First-principles data

cubic rubidium hexachlorotechnetate(IV) (space group Fm-3m), V(Cl)^{0} center, 36-atom supercell, elemental reference states by r²SCAN+SOC -> formation energy 2.04 eV
Mn2TiS4 (space group Cm), (010) surface, 8.0 Å film by DFT-HSE06 -> maximum local spin moment 4.181 μ_B